Calculated properties

r2SCAN+D3(BJ)-ATM predicts that Sc₂AlGaW₂O₁₂ (P3̄) has a theoretical E_g^dir of 3.094 eV.

DD-RSH-CAM gives SO3 (P21/c) (+1.5% biaxial strain in the (001) plane) a theoretical E_g^dir of 11.00 eV.

HSE06 gives ScAlWO₆ (P3̄1c) a theoretical E_g^dir of 4.410 eV.

r2SCAN+SOC gives Ag₆AsPS₈ (Pm) (-2.4% uniaxial strain along [100]) a theoretical E_g^dir of 1.068 eV.

HSE06 predicts that Pb₂Sn₂SeTe₃ (R3m) has a theoretical E_g^dir of 0.468 eV.

M06-HF predicts that CdSiN₂ (I4̄2d) (at 2 GPa) has a theoretical E_g^dir of 10.36 eV.

As measured, OsP4 (h, triclinic, P-1) has a band gap of 0.6 eV (powder, 450 to 500 K, thermal gap, twice the resistivity activation energy, resistivity vs temperature). PBEsol gives alpha-osmium tetraphosphide a theoretical E_g^dir of 0.957 eV.

HSE12 gives YLiSTe (R3̄m) a theoretical E_g^dir of 3.515 eV, a harmonic mean of the directional hole effective masses of 0.611 mₑ, a shear modulus (VRH average) of 20.89 GPa, a Young's modulus E in the Hill approximation of 54.99 GPa, an elastic stiffness coefficient c11 of 76.10 GPa and an elastic stiffness coefficient c12 of 44.23 GPa.

PBEsol+U gives TiGe3O8 (P2/m) a theoretical E_g^dir of 1.696 eV.

CAM-B3LYP gives CdHgZn₂Se₄ (P4̄2m) (on the lattice of CdHgZn2S4) a theoretical E_g^dir of 4.170 eV.

r2SCAN gives Li₂BaSrAs₂ (P3̄m1) a theoretical E_g^dir of 1.450 eV.

r2SCAN+rVV10 predicts that SiGeS₄ (I4₁/a) has a theoretical E_g^dir of 1.752 eV.

r2SCAN0 gives LuBrI2 (P21/m) a theoretical E_g^dir of 4.494 eV.

evGW0@PBEsol predicts that Sc₂S₂Te (Immm) (+1.5% biaxial strain in the (100) plane) has a theoretical E_g^dir of 2.703 eV.

HSE06 predicts that Mg₂Cd₂STe₃ (Cm) (-1.2% biaxial strain in the (001) plane) has a theoretical E_g^dir of 2.038 eV.

mTASK gives Pb₃ZnSTe₃ (R3m) (on the lattice of Pb3CdSTe3) (remark: doubtful: the cells may differ in a second way, such as a distortion that only some of them made, so their differences needn't come from the stated change) a theoretical E_g^dir of 1.384 eV.